First-principles data

At the DFT-LDA level, copper cobalt tin sulfide (Cu2CoSnS4) (I-42m) shows a maximum atom-resolved spin moment of 1.762 μ_B.
At the MACE-MPA-0 (machine-learned potential) level, a neutral O vacancy defect (v_{O}) (site 6 of 6) in NbHf3O8 (Pmm2) (relative to the pure elements, supercell of 24 atoms) shows a defect formation energy of 6.69 eV.
According to PBE+D3(BJ), MgZnO2 (Pmc21) has a volume of 12.1 A^3/atom.
According to GGA-PBE, a neutral Si-on-C antisite in Si2CGe (Cm) (under +2% of biaxial strain in the (10-10) plane (on the ordered crystal's own axes), 32-atom cell) has an average outward relaxation of the first-neighbor shell around the defect of 0.331 angstrom and a maximum displacement of a host atom from its unrelaxed position of 0.445 angstrom.
At the GGA-PBEsol level, a (0 1 0)-oriented NiCoMn2P2 surface (P21/m) (5.1 Å thin film) shows a work function Φ of 4.67 eV.
At the SevenNet-0 (machine-learned potential) level, the (100) surface of Hf4CN (Cmmm) (3.8 Å film) shows a surface energy σ of 2.12 J/m².
According to GGA-PBE, LaSc3N (Pm-3m) has an average DOS within approximately ±0.4 eV of the Fermi level of 1.102 states/eV per atom.
At the GGA-PBE level, a (1 1 0)-oriented zinc-blende hafnium carbide surface (7.1 Å thin film) shows a mean distance to the closest neighbouring atom of 2.110 angstrom, an extent of the slab's atomic coordinates along the surface normal of 5.209 angstrom and a separation of the closest pair of atoms of 2.097 angstrom.